{"formula": "ScHfRu2", "sg": "P4/mmm", "case": "(110) surface, 4.6 Å film", "xc": "GGA-PBE", "⟨dNN⟩ [angstrom]": 2.642, "film thickness t from the outermost nuclear positions [angstrom]": 2.295, "smallest interatomic separation [angstrom]": 2.621}
{"formula": "TiO2(B)", "sg": "C2/m", "case": "(100) face, 5.8 Å thick film", "xc": "LDA", "⟨dNN⟩ [angstrom]": 1.821, "film thickness t from the outermost nuclear positions [angstrom]": 4.044, "smallest interatomic separation [angstrom]": 1.768}
{"formula": "GaAl4As4Sb(11-20)", "sg": "R3m", "case": "6.2 Å thick film", "xc": "GGA-PBE", "⟨dNN⟩ [angstrom]": 2.493, "film thickness t from the outermost nuclear positions [angstrom]": 5.019, "smallest interatomic separation [angstrom]": 2.449}
{"formula": "ReWS4", "sg": "Pm", "case": "nanosheet, 2-layer", "xc": "PBE+D3(BJ)", "⟨dNN⟩ [angstrom]": 2.392, "thickness excluding van der Waals radii [angstrom]": 9.329, "average interlayer spacing [angstrom]": 6.044}
{"formula": "rock-salt InN", "sg": "Fm-3m", "case": "(001) surface, 4.7 Å film", "xc": "r²SCAN", "⟨dNN⟩ [angstrom]": 2.304, "film thickness t from the outermost nuclear positions [angstrom]": 2.321, "smallest interatomic separation [angstrom]": 2.304}
{"formula": "delafossite LaCuO2", "sg": "R-3m", "case": "(11-20) surface, 9.5 Å film", "xc": "GGA-PBEsol", "⟨dNN⟩ [angstrom]": 1.930, "film thickness t from the outermost nuclear positions [angstrom]": 7.390, "smallest interatomic separation [angstrom]": 1.790}
{"formula": "Cu2HfP2(0001)", "sg": "P-3m1", "case": "12.2 Å thick film", "xc": "GGA-PBEsol", "⟨dNN⟩ [angstrom]": 2.318, "film thickness t from the outermost nuclear positions [angstrom]": 9.765, "smallest interatomic separation [angstrom]": 2.190}
{"formula": "HfZrS4", "sg": "P2/m", "case": "sheet, 3 layers", "xc": "PBE+D3(BJ)", "⟨dNN⟩ [angstrom]": 2.545, "thickness excluding van der Waals radii [angstrom]": 14.43, "average interlayer spacing [angstrom]": 5.752}